Computed values

formula & space group & system & theory & remark & result \\
\hline
Si on Hf's site near the interface of monoclinic HfO2(001) on amorphous SiO2 & - & 5.8 Å into the monoclinic HfO2 from interface 1, at a site bonded to 7 O, Fermi level at the VBM of monoclinic HfO2, against Si and hcp Hf & HISS & one site in one model; a hybrid's energy for a metal is a doubtful reference; not checked against measurements & defect formation energy in charge state 0 4.82 eV; defect formation energy in charge state -1 10.40 eV; defect formation energy in charge state -2 16.19 eV \\
rutile O2Sn & P42/mnm, #136 & Ni(Sn), net magnetization 0 μB (q = 0), 1 μB (q = -1), metastable geometry for q = -1 & DD-r²SCAN & a lower electronic state was found & ΔQ (0/-1) 1.58 amu^½ Å; peak atomic displacement for the 0/-1 charge-state pair 0.12 angstrom \\